First-principles data

We ran Boltzmann equation in PET-MAD, on a structure that the potential relaxed and DFT didn't on PbSn2TeSe2 [Pnma, #62] (temperature: 300) and found that its fractional contribution of the wave-like channel to κ_ph at T = 300 K from the BTE using a machine-learning potential (MLP) is 16.92 %, its four-phonon scattering fraction for heat-carrying phonons at 300 K (BTE, MLIP) is 11.6 %, its phonon mean free path at 50% cumulative lattice thermal conductivity at 300 K (BTE, machine-learning potential) is 12.0 nm, its aa component of the lattice thermal conductivity tensor at 300 K (phonon Boltzmann equation, ML interatomic potential) is 0.37 W/m·K, its bb component of the lattice thermal conductivity tensor at 300 K (BTE with MLIP force constants) is 1.58 W/m·K and its lattice thermal conductivity along [001] at 300 K obtained by solving the BTE with MLIP force constants is 0.79 W/m·K.

When RbNaAl2Bi3Sb5 [Pmn2_1, #31] (temperature: 300) is calculated with Boltzmann equation in PET-MAD, on a structure that the potential relaxed and DFT didn't, the fractional contribution of the wave-like channel to κ_ph at T = 300 K from the BTE using a machine-learning potential (MLP) is 13.32 %, the four-phonon scattering fraction for heat-carrying phonons at 300 K (BTE, MLIP) is 16.6 %, the phonon mean free path at 50% cumulative lattice thermal conductivity at 300 K (BTE, machine-learning potential) is 8.7 nm, the aa component of the lattice thermal conductivity tensor at 300 K (phonon Boltzmann equation, ML interatomic potential) is 1.17 W/m·K, the bb component of the lattice thermal conductivity tensor at 300 K (BTE with MLIP force constants) is 0.33 W/m·K and the lattice thermal conductivity along [001] at 300 K obtained by solving the BTE with MLIP force constants is 0.32 W/m·K.

We ran Boltzmann equation in PET-MAD, on a structure that the potential relaxed and DFT didn't on LaTiTaO6 [P6_322, #182] (temperature: 300) and found that its fractional contribution of the wave-like channel to κ_ph at T = 300 K from the BTE using a machine-learning potential (MLP) is 19.79 %, its four-phonon scattering fraction for heat-carrying phonons at 300 K (BTE, MLIP) is 16.8 %, its phonon mean free path at 50% cumulative lattice thermal conductivity at 300 K (BTE, machine-learning potential) is 8.7 nm, its aa component of the lattice thermal conductivity tensor at 300 K (phonon Boltzmann equation, ML interatomic potential) is 2.51 W/m·K, its bb component of the lattice thermal conductivity tensor at 300 K (BTE with MLIP force constants) is 2.51 W/m·K and its lattice thermal conductivity along [001] at 300 K obtained by solving the BTE with MLIP force constants is 2.13 W/m·K.

We ran Boltzmann equation in PET-MAD, on a structure that the potential relaxed and DFT didn't on CaSiN2 [P212121] (temperature: 300) and found that its fractional contribution of the wave-like channel to κ_ph at T = 300 K from the BTE using a machine-learning potential (MLP) is 6.71 %, its four-phonon scattering fraction for heat-carrying phonons at 300 K (BTE, MLIP) is 4.9 %, its phonon mean free path at 50% cumulative lattice thermal conductivity at 300 K (BTE, machine-learning potential) is 27.8 nm, its aa component of the lattice thermal conductivity tensor at 300 K (phonon Boltzmann equation, ML interatomic potential) is 8.09 W/m·K, its bb component of the lattice thermal conductivity tensor at 300 K (BTE with MLIP force constants) is 6.30 W/m·K and its lattice thermal conductivity along [001] at 300 K obtained by solving the BTE with MLIP force constants is 6.90 W/m·K.

We ran Boltzmann equation in PET-MAD, on a structure that the potential relaxed and DFT didn't on InAl4N5 [I-4, #82] (temperature: 300) and found that its fractional contribution of the wave-like channel to κ_ph at T = 300 K from the BTE using a machine-learning potential (MLP) is 0.00 %, its four-phonon scattering fraction for heat-carrying phonons at 300 K (BTE, MLIP) is 2.0 %, its phonon mean free path at 50% cumulative lattice thermal conductivity at 300 K (BTE, machine-learning potential) is 377.7 nm, its aa component of the lattice thermal conductivity tensor at 300 K (phonon Boltzmann equation, ML interatomic potential) is 72.88 W/m·K, its bb component of the lattice thermal conductivity tensor at 300 K (BTE with MLIP force constants) is 72.88 W/m·K and its lattice thermal conductivity along [001] at 300 K obtained by solving the BTE with MLIP force constants is 67.91 W/m·K.

We ran Boltzmann equation in PET-MAD, on a structure that the potential relaxed and DFT didn't on NaTaVCo2Sb3 [P3m1] (temperature: 300) and found that its fractional contribution of the wave-like channel to κ_ph at T = 300 K from the BTE using a machine-learning potential (MLP) is 2.61 %, its four-phonon scattering fraction for heat-carrying phonons at 300 K (BTE, MLIP) is 7.3 %, its phonon mean free path at 50% cumulative lattice thermal conductivity at 300 K (BTE, machine-learning potential) is 20.5 nm, its aa component of the lattice thermal conductivity tensor at 300 K (phonon Boltzmann equation, ML interatomic potential) is 4.95 W/m·K, its bb component of the lattice thermal conductivity tensor at 300 K (BTE with MLIP force constants) is 4.95 W/m·K and its lattice thermal conductivity along [001] at 300 K obtained by solving the BTE with MLIP force constants is 0.71 W/m·K.

When chalcopyrite zinc germanium nitride (temperature: 300, grain: 20) is calculated with Boltzmann equation in PET-MAD, on a structure that the potential relaxed and DFT didn't, the fractional contribution of the wave-like channel to κ_ph at T = 300 K from the BTE using a machine-learning potential (MLP) is 0.56 %, the four-phonon scattering fraction for heat-carrying phonons at 300 K (BTE, MLIP) is 3.6 %, the phonon mean free path at 50% cumulative lattice thermal conductivity at 300 K (BTE, machine-learning potential) is 300.5 nm, the aa component of the lattice thermal conductivity tensor at 300 K (phonon Boltzmann equation, ML interatomic potential) is 62.45 W/m·K, the bb component of the lattice thermal conductivity tensor at 300 K (BTE with MLIP force constants) is 62.45 W/m·K and the lattice thermal conductivity along [001] at 300 K obtained by solving the BTE with MLIP force constants is 67.31 W/m·K.

We ran Boltzmann equation in PET-MAD, on a structure that the potential relaxed and DFT didn't on YAlTeO6 [P312, #149] (temperature: 300) and found that its fractional contribution of the wave-like channel to κ_ph at T = 300 K from the BTE using a machine-learning potential (MLP) is 1.44 %, its four-phonon scattering fraction for heat-carrying phonons at 300 K (BTE, MLIP) is 2.8 %, its phonon mean free path at 50% cumulative lattice thermal conductivity at 300 K (BTE, machine-learning potential) is 47.0 nm, its aa component of the lattice thermal conductivity tensor at 300 K (phonon Boltzmann equation, ML interatomic potential) is 13.41 W/m·K, its bb component of the lattice thermal conductivity tensor at 300 K (BTE with MLIP force constants) is 13.41 W/m·K and its lattice thermal conductivity along [001] at 300 K obtained by solving the BTE with MLIP force constants is 11.16 W/m·K.

We ran Boltzmann equation in PET-MAD, on a structure that the potential relaxed and DFT didn't on AgGe2As3 [Cmc2_1, #36] (temperature: 300) and found that its fractional contribution of the wave-like channel to κ_ph at T = 300 K from the BTE using a machine-learning potential (MLP) is 2.57 %, its four-phonon scattering fraction for heat-carrying phonons at 300 K (BTE, MLIP) is 12.8 %, its phonon mean free path at 50% cumulative lattice thermal conductivity at 300 K (BTE, machine-learning potential) is 78.6 nm, its aa component of the lattice thermal conductivity tensor at 300 K (phonon Boltzmann equation, ML interatomic potential) is 3.90 W/m·K, its bb component of the lattice thermal conductivity tensor at 300 K (BTE with MLIP force constants) is 3.95 W/m·K and its lattice thermal conductivity along [001] at 300 K obtained by solving the BTE with MLIP force constants is 4.58 W/m·K.

We ran Boltzmann equation in PET-MAD, on a structure that the potential relaxed and DFT didn't on Cu4Zn2SnSiTe8 [P-4, #81] (temperature: 300) and found that its fractional contribution of the wave-like channel to κ_ph at T = 300 K from the BTE using a machine-learning potential (MLP) is 1.57 %, its four-phonon scattering fraction for heat-carrying phonons at 300 K (BTE, MLIP) is 14.8 %, its phonon mean free path at 50% cumulative lattice thermal conductivity at 300 K (BTE, machine-learning potential) is 127.9 nm, its aa component of the lattice thermal conductivity tensor at 300 K (phonon Boltzmann equation, ML interatomic potential) is 7.77 W/m·K, its bb component of the lattice thermal conductivity tensor at 300 K (BTE with MLIP force constants) is 7.77 W/m·K and its lattice thermal conductivity along [001] at 300 K obtained by solving the BTE with MLIP force constants is 7.26 W/m·K.

When magnesium hydride (MgH2) [P4_2/mnm, #136] (temperature: 300) is calculated with Boltzmann equation in PET-MAD, on a structure that the potential relaxed and DFT didn't, the fractional contribution of the wave-like channel to κ_ph at T = 300 K from the BTE using a machine-learning potential (MLP) is 0.30 %, the four-phonon scattering fraction for heat-carrying phonons at 300 K (BTE, MLIP) is 7.6 %, the phonon mean free path at 50% cumulative lattice thermal conductivity at 300 K (BTE, machine-learning potential) is 38.8 nm, the aa component of the lattice thermal conductivity tensor at 300 K (phonon Boltzmann equation, ML interatomic potential) is 32.29 W/m·K, the bb component of the lattice thermal conductivity tensor at 300 K (BTE with MLIP force constants) is 32.29 W/m·K and the lattice thermal conductivity along [001] at 300 K obtained by solving the BTE with MLIP force constants is 45.03 W/m·K.

We ran Boltzmann equation in PET-MAD, on a structure that the potential relaxed and DFT didn't on titanium dioxide (TiO2) [I4_1/amd, #141] (temperature: 300) and found that its fractional contribution of the wave-like channel to κ_ph at T = 300 K from the BTE using a machine-learning potential (MLP) is 8.26 %, its four-phonon scattering fraction for heat-carrying phonons at 300 K (BTE, MLIP) is 14.7 %, its phonon mean free path at 50% cumulative lattice thermal conductivity at 300 K (BTE, machine-learning potential) is 9.5 nm, its aa component of the lattice thermal conductivity tensor at 300 K (phonon Boltzmann equation, ML interatomic potential) is 10.46 W/m·K, its bb component of the lattice thermal conductivity tensor at 300 K (BTE with MLIP force constants) is 10.46 W/m·K and its lattice thermal conductivity along [001] at 300 K obtained by solving the BTE with MLIP force constants is 5.86 W/m·K. In the lab, TiO2 (phase not stated) shows a thermal conductivity of 0.088 W/(cm K) (in the basal plane, 293 K). In the lab, TiO2 (rutile, P42/mnm) shows a thermal conductivity of 13 W/(m K) (along c, 273 K).

We ran Boltzmann equation in PET-MAD, on a structure that the potential relaxed and DFT didn't on BaMgPt2O6 [Cmcm, #63] (temperature: 300) and found that its fractional contribution of the wave-like channel to κ_ph at T = 300 K from the BTE using a machine-learning potential (MLP) is 1.23 %, its four-phonon scattering fraction for heat-carrying phonons at 300 K (BTE, MLIP) is 6.4 %, its phonon mean free path at 50% cumulative lattice thermal conductivity at 300 K (BTE, machine-learning potential) is 55.6 nm, its aa component of the lattice thermal conductivity tensor at 300 K (phonon Boltzmann equation, ML interatomic potential) is 15.02 W/m·K, its bb component of the lattice thermal conductivity tensor at 300 K (BTE with MLIP force constants) is 16.35 W/m·K and its lattice thermal conductivity along [001] at 300 K obtained by solving the BTE with MLIP force constants is 4.18 W/m·K.

We ran Boltzmann equation in PET-MAD, on a structure that the potential relaxed and DFT didn't on yttrium oxyfluoride (YOF) [C2/c, #15] (temperature: 300) and found that its fractional contribution of the wave-like channel to κ_ph at T = 300 K from the BTE using a machine-learning potential (MLP) is 32.37 %, its four-phonon scattering fraction for heat-carrying phonons at 300 K (BTE, MLIP) is 5.2 %, its phonon mean free path at 50% cumulative lattice thermal conductivity at 300 K (BTE, machine-learning potential) is 37.3 nm, its aa component of the lattice thermal conductivity tensor at 300 K (phonon Boltzmann equation, ML interatomic potential) is 2.65 W/m·K, its bb component of the lattice thermal conductivity tensor at 300 K (BTE with MLIP force constants) is 2.53 W/m·K and its lattice thermal conductivity along [001] at 300 K obtained by solving the BTE with MLIP force constants is 2.74 W/m·K.

When Y2ThO5 [I-4m2, #119] (temperature: 300) is calculated with Boltzmann equation in PET-MAD, on a structure that the potential relaxed and DFT didn't, the fractional contribution of the wave-like channel to κ_ph at T = 300 K from the BTE using a machine-learning potential (MLP) is 10.95 %, the four-phonon scattering fraction for heat-carrying phonons at 300 K (BTE, MLIP) is 6.3 %, the phonon mean free path at 50% cumulative lattice thermal conductivity at 300 K (BTE, machine-learning potential) is 22.0 nm, the aa component of the lattice thermal conductivity tensor at 300 K (phonon Boltzmann equation, ML interatomic potential) is 4.52 W/m·K, the bb component of the lattice thermal conductivity tensor at 300 K (BTE with MLIP force constants) is 4.52 W/m·K and the lattice thermal conductivity along [001] at 300 K obtained by solving the BTE with MLIP force constants is 2.05 W/m·K.

When PdSn3O8 [Cmmm, #65] (temperature: 300) is calculated with Boltzmann equation in PET-MAD, on a structure that the potential relaxed and DFT didn't, the fractional contribution of the wave-like channel to κ_ph at T = 300 K from the BTE using a machine-learning potential (MLP) is 0.98 %, the four-phonon scattering fraction for heat-carrying phonons at 300 K (BTE, MLIP) is 7.3 %, the phonon mean free path at 50% cumulative lattice thermal conductivity at 300 K (BTE, machine-learning potential) is 65.4 nm, the aa component of the lattice thermal conductivity tensor at 300 K (phonon Boltzmann equation, ML interatomic potential) is 25.95 W/m·K, the bb component of the lattice thermal conductivity tensor at 300 K (BTE with MLIP force constants) is 24.45 W/m·K and the lattice thermal conductivity along [001] at 300 K obtained by solving the BTE with MLIP force constants is 42.55 W/m·K.